At the GGA-PBEsol level, MnN (I4/mmm) (-2% equibiaxial strain in (100)) shows a net magnetic moment of 0.00 μB/atom. At the HSE06+D3(BJ) level, C10H10F4N2Zn (P21/c) shows a volume of 9.8 Å³/atom.